Simulation summary

unmodified copper (100), ordered monolayer of the thiol C12H23F3S (R-SH → RS* + ½ H2, R = 12,12,12-trifluorododecyl), 2-molecule cell, 4.51 molecules/nm²
functional: rev-vdW-DF2
remark: not checked against measurements
bare-substrate work function: 4.81 eV